tetragonal CuBiOTe (space group #129), under uniaxial strain of +1.5% in the [100] direction / DFT-PBEsol / lowest optical-branch frequency at the BZ center (negative for an imaginary mode) 44.79 cm⁻¹
tetragonal WMoSn (space group #139), (001) biaxial strain, ε_∥ = +1%, ε_⊥ = 0 / DFT-r2SCAN / lowest optical-branch frequency at the BZ center (negative for an imaginary mode) 64.58 cm⁻¹
Zr3NiO (space group Cmcm), -0.75% biaxial strain in the (010) plane / PET-OMAD-S (machine-learned potential) / lowest optical-branch frequency at the BZ center (negative for an imaginary mode) 104.9 cm⁻¹
InAl5AsSb5 (space group P3m1), at 1.5 GPa / DFT-HSE06 / lowest optical-branch frequency at the BZ center (negative for an imaginary mode) 32.22 cm⁻¹